Computed values

According to DFT-PBEsol, the Mo2Ru5 (0001) surface in R-3m, No. 166 (15.5 Å film) has a density of states within about 0.2 eV of the Fermi level of 1.117 states/eV per atom.
According to optB88-vdW, Hf3NbCN2 in Imm2, No. 44 (remark: doubtful: it includes the strain energy of another functional's geometry) has a formation energy of -1.39 eV/atom.
At the DFT (r2SCAN) level, the Hf2RuSi2 (100) surface in P4/mbm, No. 127 (9.4 Å film) shows a density of states within about 0.2 eV of the Fermi level of 0.587 states/eV per atom.
At the DFT (LDA) level, the Al2NP (110) surface in Pmc2_1, No. 26 (9.0 Å film) shows an ionization energy of 5.52 eV.
At the PBEsol+DMFT level, MnCo2Ga4 in P4/mmm, No. 123 shows a largest lasting moment of a d shell in the paramagnet of 1.656 μB and a largest instantaneous moment of a d shell of 2.444 μB.
At the hybrid DFT (HSE06) level, ordered Hf1.5Ti0.5BiP in P3m1, No. 156 shows a formation energy of -0.92 eV/atom.
According to TASK, the Ba2IrPdIn4 (110) surface in Amm2, No. 38 (9.8 Å film) has a work function of 2.78 eV.
According to r²SCAN+D3(BJ), a nanosheet of ordered Zr0.75Ti0.25Se2 in R-3m, No. 166 (1 layer) has a theoretical smallest direct gap of 0.427 eV.
At the DFT (r2SCAN) level, a neutral Sc vacancy (VSc) (14-fold site) in Sc3Rh7P4 in C2/m, No. 12 (28-atom cell, from the pure elements) shows a formation energy of 3.73 eV.
According to hybrid DFT (HSE06), RuRh in P-3m1, No. 164 (remark: doubtful: it includes the strain energy of another functional's geometry) has a formation energy of 0.01 eV/atom.
According to MS1, PtB (platinum monoboride) in R-3m, No. 166 has a density of states within about 0.4 eV of the Fermi level of 0.231 states/eV per atom.
At the DFT (r2SCAN) level, Ga replacing Zn (GaZn) in CaRhZn in C2/m, No. 12 (1 in 12) shows a density of states within about 0.4 eV of the Fermi level of 0.511 states/eV per atom.
According to hybrid DFT (HSE06), the (10-10) surface of Cu2Al in P-3m1 (3.6 Å film) has a work function of 3.79 eV.
At the hybrid DFT (HSE06) level, Ca6Sn2O in P-3m1 (remark: doubtful: it includes the strain energy of another functional's geometry) shows a formation energy of -1.10 eV/atom.
At the DFT-PBEsol level, a neutral Hf-on-Co antisite defect (HfCo) in ScHfCo2 in P4/mmm, No. 123 (32-atom cell) shows a density of states within about 0.4 eV of the Fermi level of 0.855 states/eV per atom, a spin polarisation near the Fermi level of 3.32 %, a net spin moment of the cell of 5.551 μB and a largest spin moment on one atom of 0.569 μB.
At the DFT-PBEsol level, the YMoN3 (001) surface in C2/c, No. 15 (5.8 Å film) shows an ionization energy of 5.29 eV.
At the HSEsol level, FeAl3Si2 in Pbcn shows a density of states within about 0.4 eV of the Fermi level of 0.210 states/eV per atom.
At the DFT (r2SCAN) level, BaIrPtS5O in P1, No. 1 shows a formation energy of -0.76 eV/atom.
At the DFT (LDA) level, N replacing O (NO) in ordered Ga0.5Al0.5O in R-3m, No. 166 (1 in 14) (remark: doubtful: it includes the strain energy of another functional's geometry) shows a substitution energy of 4.41 eV.
According to DFT (r2SCAN), a neutral Ba vacancy (VBa) (site 2 of 2) in Ba3Ti2PbO9 in Amm2, No. 38 (30-atom cell) has a net spin moment of the cell of 2 μB and a largest spin moment on one atom of 0.404 μB.
At the rSCAN level, BaPbCl4 in P4/mmm, No. 123 shows a mean electron effective mass of 0.46 m_e.
According to PBE0@PBE, the (110) face of Li2SiO3 (lithium metasilicate) in Cmc2_1, No. 36 (9.3 Å film) has a theoretical band gap of 6.53 eV.
At the hybrid DFT (HSE06) level, Pb7SnS8 in I4/mmm shows a theoretical widest gap near the Fermi level of 0.447 eV and a theoretical gap between filled and empty levels of 0.447 eV.
According to optB88-vdW, Au replacing Rh (AuRh) (5-fold site) in La2Rh3ZnSi4 in P-4m2, No. 115 (1 in 12) (remark: doubtful: it includes the strain energy of another functional's geometry) has a substitution energy of 0.77 eV.